compound	symmetry	system	theory	remark	result
CrMnB8	C2/m, monoclinic	+2.4% uniaxial strain along [100], other dimensions held	PBE	-	total magnetic moment per atom 0.06 μB/atom
Pb3HfZrTiO9	P3m1, trigonal	+1% biaxial strain in the (0001) plane	revPBE	doubtful	harmonic mean of the directional hole effective masses 1.816 mₑ
PbZnTe2	I4/mcm, tetragonal	at 4 GPa	AM05	-	cell volume per atom 25.9 Å^3/atom
ordered ZnSe0.5Te0.5	R3m, rhombohedral	-	CHGNet 0.3.0 (machine-learned potential)	-	cell volume per atom 26.6 Å^3/atom
VSn2S6	P-3m1, trigonal	at 2 GPa	r2SCAN	-	calculated energy band gap 0.00 eV
MoO3	-	2D sheet, +1% biaxial strain in its plane	PBEsol	-	strain energy Es 1.562 meV/atom; average in-plane stress (tensile positive) 1.596 N/m
Hg2Zn4Se3Te3	P3m1, trigonal	-	SevenNet-l3i5 (machine-learned potential)	-	lowest zone-centre optic mode frequency (negative when imaginary) 18.31 cm⁻¹
In4BP5	Cm, monoclinic	-	PBE	doubtful: the gap is so narrow that the bands may be inverted	me* 0.30 mₑ